According to r2SCAN meta-GGA, Cu2Mn3Ca in P6/mmm, #191 has a crystallographic density Dx of 5.33 g/cm3, a decomposition energy ΔEd (compound minus competing phases) of 129 meV/atom, a cohesive energy per atom of 3.24 eV per atom and a DOS at the Fermi level of 0.63 per eV per atom.
According to r2SCAN+U, ReTiO4 in I4_1md, #109 has a crystallographic density Dx of 7.59 g/cm3 and a decomposition energy ΔEd (compound minus competing phases) of 89 meV/atom.
At the r2SCAN+rVV10 level, Nb2TaTe5 in C2/m, #12 shows a crystallographic density Dx of 7.81 g/cm3, a decomposition energy ΔEd (compound minus competing phases) of 7 meV/atom, a cohesive energy per atom of 4.80 eV per atom and a DOS at the Fermi level of 0.36 per eV per atom.
According to r2SCAN meta-GGA, Hf2V5Ni3 in P4/mmm has a crystallographic density Dx of 9.25 g/cm3, a decomposition energy ΔEd (compound minus competing phases) of 95 meV/atom, a cohesive energy per atom of 5.18 eV per atom and a DOS at the Fermi level of 0.96 per eV per atom.
At the r2SCAN+rVV10 level, Pb5O4 in P4/nmm shows a crystallographic density Dx of 9.58 g/cm3, a decomposition energy ΔEd (compound minus competing phases) of 15 meV/atom, a cohesive energy per atom of 4.10 eV per atom and a DOS at the Fermi level of 0.05 per eV per atom.
According to r2SCAN meta-GGA, GeIrO3 in P2_1/c, #14 has a crystallographic density Dx of 10.06 g/cm3, a decomposition energy ΔEd (compound minus competing phases) of 84 meV/atom, a cohesive energy per atom of 5.20 eV per atom and a DOS at the Fermi level of 0.28 per eV per atom.
According to r2SCAN meta-GGA, Fe3Li2N3 in Cm, #8 has a crystallographic density Dx of 4.68 g/cm3, a decomposition energy ΔEd (compound minus competing phases) of 157 meV/atom, a cohesive energy per atom of 4.13 eV per atom and a DOS at the Fermi level of 0.28 per eV per atom.
According to r2SCAN+U, MnCaSiO5 in C2/c, #15 has a crystallographic density Dx of 3.88 g/cm3 and a decomposition energy ΔEd (compound minus competing phases) of 5 meV/atom.